DFT results

Task: estimate the ωB97X-D3(BJ) result for the gas-phase protonolysis TS for Sn(CH3)4 + CH3CH2OH → Sn(CH3CH2O)(CH3)3 + CH4 (singlet path).
Answer: breaking Sn–C bond length 2.53 Å, MBO(Sn–C) for the breaking bond 0.54, breaking H–O bond length 1.17 Å, MBO(H–O) for the breaking bond 0.49, interatomic distance R(Sn-O) of the incipient bond 2.23 Å and Mayer bond order (MBO) of the Sn–O bond being formed 0.41

Task: estimate the ωB97X-D3(BJ) result for the gas-phase protonolysis TS for Sn(CH3)2(OH)2 + H2O → Sn(CH3)(OH)3 + CH4 (singlet path).
Answer: breaking Sn–C bond length 2.42 Å, MBO(Sn–C) for the breaking bond 0.56, breaking H–O bond length 1.27 Å, MBO(H–O) for the breaking bond 0.41, interatomic distance R(Sn-O) of the incipient bond 2.15 Å and Mayer bond order (MBO) of the Sn–O bond being formed 0.56

Q: What does ωB97X-D3(BJ) give for the transition state of the gas-phase protolysis Sn(CH3)4 + HI → Sn(CH3)3I + CH4 (singlet path)?
A: The breaking Sn–C bond length is 2.29 Å, the MBO(Sn–C) for the breaking bond is 0.68, the breaking H–I bond length is 1.92 Å, the MBO(H–I) for the breaking bond is 0.56, the interatomic distance R(Sn-I) of the incipient bond is 3.47 Å and the Mayer bond order (MBO) of the Sn–I bond being formed is 0.18.